Calculated properties

| formula | symmetry | case | functional | remark | conduction band minimum below the vacuum level [eV] |
|---|---|---|---|---|---|
| chalcopyrite-type CuPN2 | - | (110) face, film 9.3 angstroms in thickness | PBE+D3(BJ) | - | 4.0 |
| ordered Ge0.75Sn0.25 | No. 164 | (10-10) face, d_slab = 7.2 Å, hydrogen termination | DFT (PBEsol) | - | 3.8 |
| CuNbO3 | C2/m | (100) surface, 10.2 Å film | DFT (PBE) | - | 4.1 |
| InGaSeTe | - | atomically thin sheet | HSE06 hybrid DFT | doubtful | 4.0 |